Q: What does WC give for Ba2H6Mg in P-3m1, #164?
A: The computed band gap is 2.71 eV.

Task: estimate the HSE06 result for Ru2Y2Zn in Immm, #71 (remark: without LO-TO splitting).
Answer: highest Γ-point phonon frequency 209 cm^-1

Task: estimate the HSE06 result for L10 PtPd in P4/mmm (remark: doubtful: it includes the strain energy of another functional's geometry).
Answer: relative energy E_rel vs. the CuPt-type polymorph 3.08 meV/atom

Task: estimate the OFR2 result for HfMo2N4Nb in Pmm2, #25.
Answer: computed band gap 0.00 eV